Simulation summary

crystal	functional	remark	log10 of the forward reaction rate per site in s⁻¹ at unit coverages and 200 °C	log10 of the forward reaction rate per site in s⁻¹ at unit coverages and 300 °C	log10 of the forward reaction rate per site in s⁻¹ at unit coverages and 400 °C	log10 of the backward rate constant in site⁻¹ s⁻¹ at 300 °C and unit coverages
step in which adsorbed Ir(CH2CHCH2) and adsorbed O react to give adsorbed Ir(CH2CCH2) and adsorbed OH on Ir(111)	harmonic transition-state theory on optB88-vdW//rev-vdW-DF2	the same calculation in rev-vdW-DF2 missed its lab check on barriers	-5.2	-2.2	0.0	4.1